{"compound": "BaIr2O6", "space_group": "P-31m", "method": "HSE06", "total magnetic moment per atom [μ_B/atom]": 0.0}
{"compound": "indium aluminum oxide In2Al4O9", "space_group": "No. 165", "system": "Cu_i center", "method": "r2SCAN", "remark": "may include the filling of a band, with the framework broken", "binding energy of a single interstitial Cu atom [eV]": -5.57}
{"compound": "zirconium molybdenum silicide ZrMoSi", "space_group": "No. 62", "method": "RPBE", "remark": "−2.57 eV on another face", "RPBE Ead(CO) [eV]": -1.967}
{"compound": "zircon-type NdCrO4", "method": "HSE06", "ρ [g/cm³]": 5.05, "decomposition energy ΔEd (compound minus competing phases) [meV per atom]": -30}